First-principles data

DFT (r2SCAN) gives S replacing Br (site 1 of 2) in In2YCsBr6 (R3, no. 146) (1 in every 18 substituted) a net spin magnetisation per cell of 1 μB and a maximum site-projected spin moment of 0.240 μB.